- MgHfNi4 [F-43m, cubic]: SevenNet-l3i5 (machine-learned potential) (remark: without LO-TO splitting) ω_max(Γ) 326 cm^-1
- LaIn2BiSe4 [P2/m], +2.4% biaxial strain in the (010) plane, other dimensions held: PBEsol reflectance at 589 nm 48.29 %, real part of the complex refractive index at 589 nm 4.449, optical extinction coefficient at a wavelength of 589 nm 2.172, real part of the complex refractive index at 193 nm 0.787, optical extinction coefficient at a wavelength of 193 nm 1.777
- Zr2V4TaMoGe4 [I4mm]: AM05 calculated energy band gap 0.00 eV
- Sc2H2ClBr3 [P3m1, trigonal]: LDA electron effective mass m* 1.67 m0
- TaMoCo4Al2 [P4/mmm, tetragonal]: LDA (VWN) density of electronic states g(E) within roughly 0.2 eV on either side of the Fermi level 0.917 states/eV per atom, spin polarization near EF -28.93 %, maximum local spin moment 0.852 μ_B
- LiAlO2 (lithium aluminum oxide) [P6_3/mmc, hexagonal], pressurized to 12 GPa: r2SCAN hole eff. mass (directional harmonic avg.) 1.223 m0
- C6H11NO2 [Pna21]: M06-SX calculated min. direct gap 6.976 eV
- Mg3InHf4Co6 [Pm, monoclinic]: PET-OMat-S (machine-learned potential) lowest optical-branch frequency at the BZ center (negative for an imaginary mode) 65.92 cm^-1
- Hf3TiC2S2 [P-3m1, trigonal], P-3m1 ordered phase, 5% dissimilar pairs: r2SCAN calculated energy band gap 0.00 eV
- Zr4InBi [Cmmm, orthorhombic], (100) plane strained biaxially by +3%: r2SCAN V/N 23.9 Å^3/atom
- SrMnAl6 [P4/mmm]: PBEsol magnetization M 0.32 μB per atom
- LuScCu2O2Se2 [P4mm, tetragonal], -3% [110] uniaxial strain: PBEsol photon energy at which the absorption coefficient reaches 10 μm⁻¹ 2.078 eV, reflectance at 589 nm 36.02 %, real part of the complex refractive index at 589 nm 3.923, optical extinction coefficient at a wavelength of 589 nm 0.539, real part of the complex refractive index at 193 nm 2.138, optical extinction coefficient at a wavelength of 193 nm 2.252
- MgCd3Se2Te2 [Cmm2, orthorhombic]: mBJ photon energy at which the absorption coefficient reaches 10 μm⁻¹ 3.219 eV, reflectance at 589 nm 20.57 %, real part of the complex refractive index at 589 nm 2.659, real part of the complex refractive index at 193 nm 2.140, optical extinction coefficient at a wavelength of 193 nm 1.601
- Sn3CdS4 [Pm-3m, cubic], in the Sn3ZnS4 lattice: PET-OMat-S (machine-learned potential) K0 66 GPa
- InWN3 [Pmc21], +2% biaxial strain in the (001) plane: HSE06 calculated energy band gap 1.87 eV
- Ni4BPb [P4/mmm, tetragonal]: HSE06 density of electronic states g(E) within roughly 0.2 eV on either side of the Fermi level 0.381 states/eV per atom, polycrystalline shear modulus in the Voigt-Reuss-Hill approximation 36.48 GPa, VRH-averaged elastic modulus E 101.4 GPa, elastic stiffness c11 206.9 GPa, elastic stiffness c12 172.8 GPa, elastic stiffness c13 98.93 GPa